DFT results

At the rev-vdW-DF2//r2SCAN+rVV10 level, the reaction Si2Cl6(g) → Si2Cl5* + Cl* (dissociative adsorption) at two bonded surface atoms (bare Si and bare Si) on (110)-oriented Si with an otherwise H-saturated surface (periodic cell with a 1.25 nm² cross section) (remark: r2SCAN+rVV10 missed its lab check on barriers) shows an activation barrier (from the adsorbed state) of 0.25 eV, a transition-state energy (relative to the separated reactants) of -0.21 eV, a reverse barrier of 1.95 eV and an overall barrier (largest rise from any state to a later one) of 0.25 eV.
At the r2SCAN+rVV10 level, the etch step (*Si)2GeF2 + F(g) → (*Si)GeF3 + *Si• (F• breaking the Ge-Si back bond, from the Ge side; once the site has reacted with 1 F2) on Si0.5Ge0.5(100)-(2×1), with one F on each dimer atom (at a site where one Ge atom starts bonded to F at 1.72, F at 1.77, Si at 2.39, Si at 2.40 Å, 1.22 nm² cell) (remark: this method missed its lab check on barriers; a barrierless path may exist; a lower path may exist; its electronic state is in doubt; one random arrangement of the alloy; semilocal DFT tends to lower or remove radicals' barriers; the etchant has already bound at the start; the path was followed in a higher electronic state; the saddle may be that of another motion) shows an activation barrier (from the start of the path) of 0.44 eV.
According to rev-vdW-DF2//r2SCAN+rVV10, the reaction C3H8(g) → CH(CH3)2* + H* (dissociative adsorption) at two neighbouring atoms of a step's edge (bare Si and bare Si) on bilayer-stepped 4H-SiC(000-1), otherwise H-saturated (2.62 nm² slab cell) (remark: r2SCAN+rVV10 missed its lab check on barriers; a spin crossing wasn't calculated; a structure isn't fully relaxed; its electronic state is in doubt) has an activation barrier (from the adsorbed state) of 0.77 eV, a transition-state energy (relative to the separated reactants) of 0.46 eV and an overall barrier (largest rise from any state to a later one) of 0.77 eV.
At the HSE06-D3(BJ)//r2SCAN+rVV10 with a CCSD(T) cluster correction level, the etch step (*O)2Si(OH)2 + H2O(g) + NH3(g) → (*O)Si(OH)3 + *OH + NH3(g) (H2O breaking the Si-O back bond, with NH3 as the proton's relay) on α-quartz SiO₂(0001) with a silanol number of 9.7 OH/nm² (all geminal) (periodic slab with a lateral area of 1.44 nm²) (remark: r2SCAN+rVV10 missed its lab check on barriers) shows an activation barrier (from the adsorbed state) of 1.51 eV, a transition-state energy (relative to the separated reactants) of 0.47 eV and a reverse barrier (from the adsorbed products) of 0.19 eV.
At the r2SCAN+rVV10 level, the etch step (*Ge)2(*GeH)GeH + HF(g) → (*Ge)(*GeH)GeHF + *GeH (HF breaking the Ge-Ge back bond) on H/Ge(100)-(2×1) with H-Ge-Ge-H dimers (periodic slab with a lateral area of 1.28 nm²) (remark: this method missed its lab check on barriers) shows an activation barrier (from the adsorbed state) of 1.70 eV, a transition-state energy (relative to the separated reactants) of 1.46 eV and a reverse barrier of 1.10 eV.
According to RPBE//r2SCAN+rVV10, the reaction Hf(NEtMe)4 → C12H31HfN4* + H* (by C-H scission; Hf(NEtMe)4 = tetrakis(ethylmethylamido)hafnium) on clean W(110) (lateral cell area: 1.13 nm²) (remark: r2SCAN+rVV10 missed its lab check on barriers; crowded by its periodic images) has an activation barrier (from the adsorbed state) of 0.46 eV and a transition-state energy (relative to the separated reactants) of 0.90 eV.
According to ωB97M-V//r2SCAN+rVV10, the reaction H* + H* → H2(g) (recombinative desorption) at two bonded surface atoms (Ga-H and N-H) on otherwise clean GaN(10-10), with one In atom in the nearest like top site that isn't bonded to the site (1.32 nm² slab cell) (remark: r2SCAN+rVV10 missed its lab check on barriers) has an activation barrier of 2.68 eV and a reverse barrier (from the adsorbed products) of 0.83 eV.
At the rev-vdW-DF2//r2SCAN+rVV10 level, the reaction WF5* + H2 → WHF4* + HF on a-Si₃N₄ with chemisorbed WF₅ (NH₂: 4.3 nm⁻², NH: 4.3 nm⁻², formed via N-H* + WF₆ → N-WF₅* + HF) (lateral cell area: 1.16 nm²) (remark: not checked against measurements; its edge-sharing tetrahedra may be unusually reactive; one patch of a glass that a learned potential made; the precursor's own reaction is doubtful; the products lie above the transition state; the slab has a lower form) shows an activation barrier (from the adsorbed state) of 0.92 eV and a transition-state energy (relative to the separated reactants) of 0.83 eV.